Calculated properties

La2Mg in Cmcm, (001)-oriented surface, 5.7 Å slab
functional: r2SCAN
remark: doubtful: the cells may differ in a second way, such as a distortion that only some of them made, so their differences needn't come from the stated change
slab thickness between the outermost nuclei: 3.908 Å

CuLiNaF6 in P312, (11-20)-oriented surface, 5.0 Å slab
functional: HSE06
EA: 6.40 eV

Al2V6C in Immm
functional: HSE06
density of states N(E) averaged over approximately EF ± 0.4 eV: 0.369 states/eV per atom

La2CuZn4Ga3 in P-4m2, neutral Ga vacancy (5-fold site), 30-atom cell, from the pure elements
functional: HSE06
remark: doubtful: it includes the strain energy of another functional's geometry
defect formation enthalpy ΔHf: 1.89 eV

YScIn2N4 in P4mm
functional: PBEsol
C33: 297.5 GPa
C44: 119.4 GPa
Poisson's ratio from the Hill-averaged bulk and shear moduli: 0.247
longitudinal wave speed cL in a polycrystal: 6.868 km/s
vt (polycrystal): 3.981 km/s
Debye temperature derived from elastic moduli: 563.8 K

Fe3Co2 in I4/mmm, (001) surface, 14.1 Å film
functional: BEEF-vdW
magnetic moment per atom: 2.34 μB per atom

TiHf2TaSe8 in C2/m, Te substituting for Se (next to 1 Hf and 2 Ta), 1 in 24
functional: r2SCAN+D3(BJ)+SOC
density of states N(E) averaged over approximately EF ± 0.4 eV: 0.357 states/eV per atom

RhIrSrO6 in P312, neutral O vacancy (V_O), 27-atom supercell
functional: r2SCAN
density of states N(E) averaged over approximately EF ± 0.4 eV: 0.446 states/eV per atom
spin polarization P close to the Fermi level: 15.77 %
net spin magnetisation per cell: 4.1 Bohr magnetons
maximum site-projected spin moment: 0.996 Bohr magnetons

IrRhAl4 in C2/m
functional: PBEsol
volume: 13.9 Å³/atom

Co5Cu2 in R-3m, (11-20) surface, 6.2 Å film
functional: r2SCAN+rVV10
E_vac − EF: 4.54 eV

Sc2La2Ge2N in I4/mmm, (100)-oriented surface, 10.9 Å slab
functional: r2SCAN
average nearest-neighbor distance: 2.522 Å
slab thickness between the outermost nuclei: 8.895 Å
shortest interatomic distance d_min: 2.176 Å

Mg4SeSTe2 in I-4
functional: PBEsol
bulk modulus B: 44 GPa

GaV2C MAX phase, Se substituting for C (Se_C), 1/8 substitution
functional: r2SCAN
substitution energy: 4.05 eV

GaCu3CdMg in P6_3mc
functional: SevenNet-l3i5 (machine-learned potential)
Voigt–Reuss–Hill shear modulus: 25.07 GPa
E_Hill: 69.24 GPa
largest normal-mode wavenumber at the simulation cell's Brillouin-zone center: 272.1 cm^-1
energy relative to the composition-weighted average of Mg2Cu3Ga and Cd2Cu3Ga in their P63/mmc forms: -13.80 meV per atom
Poisson's ratio from the Hill-averaged bulk and shear moduli: 0.381
longitudinal wave speed cL in a polycrystal: 4.229 km/s

RhLaPF in P4/nmm
functional: PBEsol
formation enthalpy: -2.21 eV atom⁻¹

Pd5Nb4 in I4/mmm, neutral Nb vacancy (V_Nb), 27-atom supercell, Nb-rich conditions
functional: PBEsol
defect formation enthalpy ΔHf: 2.26 eV

Sc10Sb3Te3 in P-62m, Cl substituting for Te (Cl_Te), 1/6 substitution
functional: OFR2
density of states N(E) averaged over approximately EF ± 0.4 eV: 0.832 states/eV per atom

Mg2AlSbO6 in R3
functional: HSE06
direction-averaged hole mass mh (harmonic mean): 1.846 m₀

CsRbTe3 in Cc, neutral Te vacancy (site 3 of 3), 30-atom cell, from the pure elements
functional: LDA
remark: doubtful: it includes the strain energy of another functional's geometry
defect formation enthalpy ΔHf: 0.68 eV

InGa4P2Sb3 in R3m, (11-20) surface, 4.2 Å film
functional: r2SCAN
average nearest-neighbor distance: 2.443 Å
slab thickness between the outermost nuclei: 2.898 Å
shortest interatomic distance d_min: 2.289 Å

AgInSe2 in R-3m, Au substituting for In, 1 in 7
functional: r2SCAN
unit-cell parameter c: 20.06 Å
average distance from the impurity site to the 6 nearest atoms: 2.768 Å
relative change in mean atomic volume: 1.889 %

ZnAgSc4 in P4/mmm, (110)-oriented surface, 4.6 Å slab
functional: HSEsol
remark: doubtful: it includes the strain energy of another functional's geometry
surface energy per unit area: 1.16 J/m2

Cu3Pt in P6_3/mmc, Ga substituting for Pt (Ga_Pt), 25% Ga doping
functional: PBEsol
density of states N(E) averaged over approximately EF ± 0.4 eV: 0.358 states/eV per atom

CdPb2SeTe2 in P-3m1, neutral Cd on the Pb site (Cd_Pb), 24-atom supercell
functional: r2SCAN
calculated largest spacing between adjacent energy levels near the Fermi level: 0.431 eV
calculated highest occupied to lowest unoccupied eigenvalue gap: 0.431 eV